Computed values

ScWSi (No. 189) by r²SCAN => spin polarisation of the current, negative for the minority spin 19 %, lowest plasma frequency of any direction 2.37 eV, highest plasma frequency of any direction 2.75 eV, resistivity times mean free path 20.2 10⁻¹⁶ Ω m², resistivity times mean free path, along the best axis 16.6 10⁻¹⁶ Ω m², resistivity times mean free path, along the worst axis 22.5 10⁻¹⁶ Ω m²